Calculated properties

formula & space group & method & remark & hole mass (harmonic mean over directions) [m_e] \\
\hline
ordered CsK1.5Na0.5H2Br & Amm2, orthorhombic & WC & doubtful & 2.316 \\